Within r²SCAN, InAl₂Ge₂ (P3̄m1) is found to have a mean Bader basin volume V_Bader of In of 22.9 Å^3, a mean Bader basin volume V_Bader of Al of 10.1 Å^3 and a mean Bader basin volume V_Bader of Ge of 31.9 Å^3.
Zr(SeO₄)₂ (Pnma) was studied in r²SCAN, where its electron effective mass along b equals 0.64 m_e, its electron effective mass along a equals 0.68 m_e and its conduction-band effective mass along c equals 1.8 m_e.